Calculated properties

PBEsol gives Pt7Ni5 (Pmm2, No. 25) a longitudinal wave velocity of the polycrystalline aggregate of 4.683 km s⁻¹, a polycrystalline transverse sound velocity of 2.318 km s⁻¹ and a Debye temperature derived from elastic moduli of 327.0 K.
PBEsol predicts that Ag2ZnSnS4 (P-42c, No. 112) (remark: doubtful: the gap is so narrow that the bands may be inverted) has a reciprocal of the direction-averaged inverse hole effective mass of 0.154 m₀.